r2SCAN gives CoSi in P213 a bulk N(E<sub>F</sub>) of 0.141 states/(eV atom). r²SCAN+rVV10 on rev-vdW-DF2 geometries predicts that an ordered monolayer of the thiol C8H18S (R-SH → RS* + ½ H2, R = octyl) on bare Ta(110) (3.72 molecules per nm², 2 per cell) (remark: not checked against measurements) has a reaction energy per molecule relative to the uncoated surface and gas-phase molecules (negative = favorable) of -3.71 eV and a bare-substrate work function of 5.01 eV. r²SCAN + Landauer transport gives a melt-quenched W<sub>5</sub>Si<sub>3</sub> film of about 10 Å thickness between two fcc Cu(111) crystals (lowest-energy of 3 small structures, listed bottom→top, close-packed directions aligned, lower and upper leads twinned) (remark: this method missed its lab check on sharp joins of pure metals; a learned potential made the glass) an AR of 2.49 fΩ m², a mean reflection coefficient for electrons of 73.5 % and a Landauer conductance divided by cross-sectional area of 0.2954 ×10¹⁵ S/m². HSE06 predicts that polar orthorhombic (Pca21) HfO2 with Sm on 6.25% of the cation sites and compensating vacancies on 1.56% of the O sites (stress-free, one quasi-random Hf30Sm2O63 cell) (remark: not checked against measurements) has a polycrystalline bulk modulus in the Hill approximation of 207 GPa and a G<sub>VRH</sub> of 106 GPa. ωB97M-V//ωB97X-D3(BJ) gives e + FeI(CO)<sub>2</sub> → I + Fe(CO)<sub>2</sub>+ + 2e (dissociative ionization, gas phase) (remark: not checked against measurements) a thermochemical threshold at 0 K of 9.31 eV. HSE06-D3(BJ)//r²SCAN+rVV10 predicts that the reaction Si3H8(g) → Si2H5* + SiH3* (dissociative adsorption) at the two atoms of the upper terrace's last dimer (bare Si and bare Si) on otherwise H-covered Si(001)-2×1 with rebonded SB steps (4.73 nm² cell) (remark: r2SCAN+rVV10 missed its lab check on barriers) has an activation barrier relative to the adsorbed state of 0.55 eV, an energy of the transition state above the separated reactants of -0.14 eV, a reverse barrier height E<sub>b</sub>,rev of 2.71 eV and an energetic span δE, max(E<sub>j</sub> − E<sub>i</sub>) with state j after state i of 0.55 eV. r2SCAN gives an O vacancy near the interface of orthorhombic Hf0.5Zr0.5O2(100) on amorphous SiO2 (0.3 Å into the orthorhombic Hf0.5Zr0.5O2 from interface 1, total charge 0, reaction: the O vacancy + H2 → 2 H on its cations) (remark: one path at one site in one model; the bonds that change differ from those named; the reactants have a lower arrangement; not checked against measurements) an energy barrier from the initial state to the transition state of 0.89 eV and an energy change of the reaction (products minus reactants) of -0.83 eV. RPBE//rev-vdW-DF2 gives the reaction CH3CC* → CH2CC* + H* on Al-terminated RuAl(100) a forward barrier E<sub>a</sub>,fwd, referenced to the adsorbed reactant of 1.77 eV. HSE06 predicts that Cr in an interstitial position (Cr<sub>i</sub>) in ferroelectric LiNbO<sub>3</sub> (remark: this charge state isn't settled) has a nearest-neighbor Cr-O distance (charge state +2) of 1.96 Å. PBEsol on r²SCAN+rVV10 geometries gives anatase TiO<sub>2</sub>:Ba,H (1 Ba replacing Ti, 2 interstitial H, 8-formula-unit cell) (lowest in energy of the configurations sampled, Cm structure relaxed to zero stress, undistorted anatase axes a ≤ b) (remark: this method missed its lab check) a high-frequency dielectric constant along a of 5.83, a high-frequency relative permittivity ε<sub>∞</sub> in the b direction of 5.86 and an ε^∞_cc of 5.55. RPBE//rev-vdW-DF2 gives the decomposition of adsorbed CH<sub>2</sub>NH<sub>2</sub> to adsorbed CHNH<sub>2</sub> and adsorbed H on the nitrogen-terminated (10-11) face of ε-TaN a forward barrier E<sub>a</sub>,fwd, referenced to the adsorbed reactant of 0.84 eV. r²SCAN+rVV10 predicts that polar o-Hf<sub>0.5</sub>Zr<sub>0.5</sub>O<sub>2</sub> with 9.38% of the cations replaced by Mn and 4.69% of the O sites left vacant as compensation (fully relaxed (zero stress), one Zr<sub>15</sub>Hf<sub>14</sub>Mn<sub>3</sub>O<sub>61</sub> SQS realization, single ferroelectric domain, Voigt axes 1 ∥ long lattice vector and 3 ∥ P counted from fluorite) (remark: not checked against measurements) has a stiffness tensor element c<sub>44</sub> of 68 GPa, a stiffness tensor element c<sub>55</sub> of 65 GPa and a stiffness tensor element c<sub>66</sub> of 90 GPa. HSE06 on r²SCAN geometries predicts that an O atom (bonded to 2 In and 1 Zn; 3.01 Å from the defect) at an O vacancy holding one H (charge +1; as H on metal; the missing O was bonded to 2 In and 1 Ga; nearest metals Ga at 1.9 Å, In at 2.1 Å, In at 2.5 Å, Ga at 3.3 Å and In at 3.7 Å) in low-density amorphous structure of InGaZnO<sub>4</sub> at 4.75 grams per cubic centimetre (remark: such values missed their lab check; a learned potential made the glass) has a ¹⁷O C_Q of 5.26 MHz. B2GP-PLYP-D3(BJ)//ωB97X-D3(BJ) gives the gas-phase dissociative ionization e⁻ + PHCl2 → PCl2⁺ + H + 2 e⁻ (remark: not checked against measurements) a thermochemical threshold at 0 K of 11.55 eV. r²SCAN+rVV10 predicts that the reaction N-H* + Mo(NMe2)4 → N-Mo(NMe2)3* + HNMe2 (Mo(NMe2)4 = tetrakis(dimethylamido)molybdenum) on amorphous Si3N4 with 4.3 NH2 and 4.3 NH per nm² (1.16 nm² cell) (remark: its edge-sharing tetrahedra may be unusually reactive; one patch of a glass that a learned potential made; the slab has a lower form) has a Mo-N distance of the bond formed in the reaction, in the product geometry of 1.99 Å. RPBE-D3//r²SCAN+rVV10 gives a single hydrogen atom adsorbed on the clean α-Al<sub>2</sub>O<sub>3</sub>(0001) surface (adsorbate surface density 0.73 × 10¹⁸ m⁻²) (remark: not checked against measurements) an adsorption energy E<sub>ads</sub> (negative = exothermic) of -1.20 eV and an adsorption energy referenced to half a gas-phase H<sub>2</sub> molecule of 1.09 eV. HSE06 gives a Si antisite on the C site (SiC) in 4H-SiC (4H polytype, charge +1, spin 1/2, on the quasi-cubic site of C, about C1 symmetry, nucleus: Si with 4 C at 1.88 to 1.91 Å, 4.8 Å from the atom with the most spin) (remark: rough, as it's sensitive to the k-mesh; the isotropic part lacks core polarization) a ²⁹Si A-tensor principal component of least magnitude of 1.85 MHz, a ²⁹Si hyperfine parameter A<sub>2</sub> (principal values ordered by magnitude) of 14.0 MHz and a ²⁹Si HF tensor principal value A<sub>ii</sub> (largest in magnitude) of 14.7 MHz. ωB97X-D3(BJ) gives gaseous IrHF⁺ (triplet, cation of: fluorohydridoiridium) a Hirshfeld atomic charge of Ir of 0.96 e, a Hirshfeld atomic charge of H of 0.09 e, a Hirshfeld atomic charge of F of -0.05 e, a Hirshfeld spin population ρ<sub>spin</sub>(Ir) of 1.81, a Hirshfeld spin population ρ<sub>spin</sub>(H) of 0.00 and a Hirshfeld spin population ρ<sub>spin</sub>(F) of 0.20. r²SCAN+rVV10 predicts that vacancy-containing ZrO<sub>2</sub>, antipolar o-phase (Pbca), 4.69% of O lattice sites unoccupied without compensation (supercell of Zr<sub>32</sub>O<sub>61</sub>, σ<sub>ij</sub> = 0 for all components) (remark: not checked against measurements) has a shortest cell edge in the pseudocubic setting of 5.035 Å, an intermediate-length cell edge in the pseudocubic setting of 5.053 Å and a largest of the three pseudocubic cell lengths of 5.261 Å. optB88-vdW//rev-vdW-DF2 predicts that the reaction Mo((CH3)3CN)2(N(CH3)2)2(NH3)* → Mo((CH3)3CN)2(HN(CH3)2)(N(CH3)2)(NH2)* on Mo/N-terminated β-Mo2N(001) (remark: the same calculation in rev-vdW-DF2 missed its lab check; the program warned about an electronic state; only an estimate, as no saddle converged; further bonds break past the saddle) has a forward barrier E<sub>a</sub>,fwd, referenced to the adsorbed reactant of 1.17 eV. ωB97X-D3(BJ) gives gaseous MgF(OH) (name: fluoro(hydroxo)magnesium) a ZPE of 0.375 eV. HSE06 + Boltzmann transport with a constant mean free path predicts that Li<sub>9</sub>Al<sub>4</sub> in C2/m, #12 (r2SCAN-relaxed structure, b < c < a) (remark: the same calculation in r2SCAN missed its lab check) has a 1/(e·abs(mean R<sub>H</sub>)) at 295 K of 8.47 ×10²² cm⁻³ and a Hall mobility per nm of mean free path at 295 K of 0.341 cm² V⁻¹ s⁻¹. CCSD(T)//ωB97X-D3(BJ) gives the reaction Co(CO)(NO)(PH<sub>3</sub>)(g) + e⁻ → Co(CO)(PH<sub>3</sub>)(g) + NO⁻(g) (remark: not checked against measurements; some of this molecule's thresholds have a large triples correction) a thermochemical threshold at 0 K of 1.84 eV. HSE06 predicts that the Sn-B pair (SnSi–BSi) in alpha-quartz SiO<sub>2</sub> in P3<sub>2</sub>21, #154 (charge 0, spin 1/2, about C1 symmetry, nucleus: Sn with 4 O at 1.90 to 1.97 Å, part of the defect, 1.97 Å from the atom with the most spin) (remark: the isotropic part lacks core polarization) has a smallest-magnitude ¹¹⁹Sn A-tensor principal component of 190 MHz, a ¹¹⁹Sn HFC tensor principal value (second largest in magnitude) of 212 MHz and a principal ¹¹⁹Sn hyperfine coupling constant of largest magnitude of 227 MHz.